First-principles data

With HSE06, we obtain for marcasite-type ruthenium dinitride (at p = 3 GPa) a calculated energy band gap of 0.0 eV.
Calculations on Al8P5Sb3 (Pm) (+2.25% biaxial strain in the (010) plane, other dimensions held) with r²SCAN+D4+SOC yield a calculated energy band gap of 0.7 eV.